Pt$_{10}$GaSn (space group P-1) by PET-OMat-S (machine-learned potential) => ΔE$_{f}$ -0.24 eV per atom
Ba$_{2}$SiSe$_{4}$ (space group P2$_{1}$/m) by SevenNet-l3i5 (machine-learned potential) => ΔE$_{f}$ -1.47 eV per atom